DFT results

Crystal	Symmetry	Case	Method	Remark	net magnetization [μB per atom]
Mg1 Sn1 Te4 Ti1	No. 160	2D sheet, 2 ML	r2SCAN	-	0.1
Co	-	(111) film, about 14 Å thick, with Ni for the outermost Co	LDA (VWN)	-	1.4
elemental silver (Ag)	-	(0001)-oriented film, around 14 angstroms thick, outermost silver swapped out for rhodium	PBE	doubtful	0.2
chromium diselenide (CrSe2)	-	2D sheet	HSE06	-	0.8
(001)-oriented As2 Co1 Li2 Mn1 surface	No. 115	thickness t = 12.4 Å	LDA	doubtful	0.2
Co5 Ni1 P3	No. 38	-	PBE	-	0.2
K1 Mn1 P1	No. 129	-	PBE	not the ground state	0.5
Cr1 Mo1 N6 Ti4	No. 12	-	LDA	-	0.2
(111)-oriented L12 Fe3Pt surface	-	thickness t = 8.5 Å	WC	-	2.1
(001)-oriented B4 Fe2 Mo1 surface	No. 71	thickness t = 12.5 Å	PBEsol	-	0.3
Mn1 P2 S6 Sn1	No. 5	2D sheet, 2 ML	r2SCAN+rVV10	-	0.5
(110)-oriented L10 NiFe surface	-	thickness t = 10.5 Å	WC	-	1.7